Simulation summary

According to HISS+SOC, InCu3 (P-6m2, hexagonal) (remark: doubtful) has an electronic DOS in a window of about ±0.2 eV centered on the Fermi energy of 0.202 states/eV per atom.
At the optB88-vdW level, TaMo5 (Cmmm) shows an electronic DOS in a window of about ±0.2 eV centered on the Fermi energy of 0.540 states/eV per atom.
At the vdW-DF2 level, LaZnAl (Ima2, orthorhombic) shows an electronic DOS in a window of about ±0.2 eV centered on the Fermi energy of 0.465 states/eV per atom.
According to GFN1-xTB (tight binding), ZrSe2 (P6_3/mmc, hexagonal) (remark: doubtful: it relaxed to a cell whose proportions differ from the given one's by over 8%) has an electronic DOS in a window of about ±0.2 eV centered on the Fermi energy of 1.298 states/eV per atom.
At the r2SCAN+D3(BJ)-ATM level, CaAuZn3 (I4mm, tetragonal) shows an electronic DOS in a window of about ±0.2 eV centered on the Fermi energy of 0.435 states/eV per atom.
At the vdW-DF-cx level, TaNb4 (I4/mmm) shows an electronic DOS in a window of about ±0.2 eV centered on the Fermi energy of 1.499 states/eV per atom.
At the r2SCAN+rVV10 level, NaIn3 (I4/mmm, tetragonal) shows an electronic DOS in a window of about ±0.2 eV centered on the Fermi energy of 0.384 states/eV per atom and a mean magnitude of the group velocity on the Fermi surface of 10.97 10⁵ m/s.
According to LAK, ScBiS (P4/nmm, tetragonal) has an electronic DOS in a window of about ±0.2 eV centered on the Fermi energy of 0.100 states/eV per atom.
According to PBEsol+D3(BJ), AgSb (Amm2, orthorhombic) has an electronic DOS in a window of about ±0.2 eV centered on the Fermi energy of 0.491 states/eV per atom.
According to DFT-PBEsol, SiGe4C (P3m1, trigonal) has an electronic DOS in a window of about ±0.2 eV centered on the Fermi energy of 0.099 states/eV per atom.
At the optB88-vdW level, NiCoSi2 (P2_1, monoclinic) shows an electronic DOS in a window of about ±0.2 eV centered on the Fermi energy of 0.402 states/eV per atom.
According to DFT-PBEsol, Ta5Pt (Cmmm, orthorhombic) has an electronic DOS in a window of about ±0.2 eV centered on the Fermi energy of 0.761 states/eV per atom, a G_Hill of 79.12 GPa, an E_VRH of 212.8 GPa, a Poisson's ratio (Hill) of 0.344, a speed of sound (longitudinal, polycrystalline) of 4.324 km s⁻¹ and an aggregate shear-wave velocity VS of 2.106 km s⁻¹.